First-principles data

| formula | space group | theory | remark | mass per unit volume [g cm⁻³] | experimental value |
|---|---|---|---|---|---|
| rhombohedral Hf<sub>4</sub>C<sub>2</sub>Te | R-3m, no. 166 | r2SCAN meta-GGA | - | 12 | - |
| orthorhombic La<sub>2</sub>IrGe<sub>3</sub> | Fmmm, no. 69 | r2SCAN meta-GGA | - | 8.27 | - |
| BaLa3(BO3)4 | R32 | r2SCAN meta-GGA | - | 4.35 | - |
| orthorhombic SrMg<sub>2</sub>MnSe<sub>4</sub> | Cmcm, no. 63 | r2SCAN meta-GGA | elastically unstable | 4.45 | - |
| hexagonal La<sub>6</sub>IrGe<sub>2</sub> | P-62m, no. 189 | r2SCAN meta-GGA | - | 7.51 | - |
| AgTi2(AsO4)3 | R-3c | r2SCAN meta-GGA | - | 4.01 | - |
| tetragonal BaW<sub>2</sub>P<sub>2</sub> | I4/mmm, no. 139 | r2SCAN meta-GGA | elastically unstable | 9.00 | - |
| cubic InGa<sub>4</sub>Bi | F-43m, no. 216 | r2SCAN meta-GGA | - | 7.60 | - |
| Ca4PrO(BO3)3 | Cm | r2SCAN meta-GGA | - | 3.55 | - |
| orthorhombic Pd<sub>3</sub>PtAg<sub>4</sub> | Immm, no. 71 | r2SCAN meta-GGA | - | 12.2 | - |
| tetragonal Sc<sub>3</sub>HfIr<sub>4</sub> | I4/mmm, no. 139 | r2SCAN meta-GGA | elastically unstable | 13.3 | - |
| orthorhombic Ba<sub>2</sub>MnTe<sub>3</sub> | Cmcm, no. 63 | r²SCAN+rVV10 | elastically unstable | 5.15 | - |
| AuIn5Se8 | C2 | r²SCAN+rVV10 | - | 5.92 | - |
| tetragonal ZnGa<sub>2</sub>Al | P4/mmm, no. 123 | r2SCAN meta-GGA | elastically unstable | 5.93 | - |
| tetragonal PdIrO<sub>4</sub> | I4<sub>1</sub>md, no. 109 | r2SCAN meta-GGA | - | 9.34 | - |
| tetragonal Pb<sub>2</sub>ZnF<sub>6</sub> | P4<sub>2</sub>/ncm, no. 138 | r2SCAN meta-GGA | - | 7.76 | - |
| Y3NiSn3Ge2 | P-62m | r2SCAN meta-GGA | - | 6.88 | - |
| monoclinic YMg<sub>5</sub>Au<sub>6</sub> | P2/m, no. 10 | r2SCAN meta-GGA | - | 10.3 | - |
| monoclinic C<sub>10</sub>H<sub>8</sub>AgClN<sub>2</sub> | C2/c, no. 15 | r²SCAN+rVV10 | - | 2.23 | - |
| orthorhombic SZO (SrZrO<sub>3</sub>) | Cmcm, no. 63 | r2SCAN meta-GGA | - | 5.41 | SrZrO3 (Pnma): density = 5.48 g/cm³ |
| orthorhombic Cs<sub>2</sub>DyCl<sub>5</sub> | Pnma, no. 62 | r²SCAN+rVV10 | - | 3.84 | - |
| orthorhombic ScCo<sub>2</sub>In | Pmma, no. 51 | r2SCAN meta-GGA | - | 6.96 | - |
| tetragonal BaPt<sub>2</sub>Si<sub>4</sub> | I4/mmm, no. 139 | r2SCAN meta-GGA | - | 7.11 | - |
| tetragonal Ba<sub>6</sub>MgZn | I4/mmm, no. 139 | r2SCAN meta-GGA | - | 3.65 | - |